AuCu in Pmma, no. 51, neutral copper vacancy (V_{Cu}), simulation box of 32 atoms / HSEsol / DOS within ~0.4 eV of EF: 0.214 states/eV per atom
ScHf3Pt12 in P4/mmm, no. 123 / MS1 / DOS within ~0.4 eV of EF: 0.297 states/eV per atom
InAu2Sb in Pm, no. 6, neutral gold vacancy (V_{Au}) (next to 2 Au, 4 In and 2 Sb), simulation box of 32 atoms / DFT-PBEsol / DOS within ~0.4 eV of EF: 0.392 states/eV per atom
SnPt7Al4 in Cm, no. 8, long dopant–dopant distance / DFT-PBEsol / DOS within ~0.4 eV of EF: 0.348 states/eV per atom
SrLaPt2P2 in P6_3/mmc, no. 194 / rev-vdW-DF2 / DOS within ~0.4 eV of EF: 0.366 states/eV per atom
Ni3ZnC in Pm-3m, no. 221, aluminum at the zinc position (Al_{Zn}), 1 in every 8 substituted / r2SCAN+rVV10 / DOS within ~0.4 eV of EF: 0.638 states/eV per atom
VWTaC3 in P3m1, no. 156 / DFT (LDA) / DOS within ~0.4 eV of EF: 0.496 states/eV per atom
Ni3CuAl4 in Im-3m, no. 229, cadmium at the aluminum position (Cd_{Al}), 1 in every 16 substituted / DFT-r2SCAN / DOS within ~0.4 eV of EF: 0.356 states/eV per atom
Hf2InTe4 in P2/m, no. 10, niobium at the hafnium position (Nb_{Hf}) (site 1 of 2), 1 in every 8 substituted / r2SCAN+SOC / DOS within ~0.4 eV of EF: 0.364 states/eV per atom
Ti4ZnN3 in P6_3/mmc, no. 194, bismuth at the titanium position (Bi_{Ti}) (6-fold site), x_Bi = 12.5% / v2-sregTM / DOS within ~0.4 eV of EF: 0.446 states/eV per atom
Sc6S5 in C2/m / optB88-vdW / DOS within ~0.4 eV of EF: 0.533 states/eV per atom
tetragonal CaSi2, lanthanum at the calcium position (La_{Ca}), 1 in every 10 substituted / DFT-PBEsol / DOS within ~0.4 eV of EF: 0.283 states/eV per atom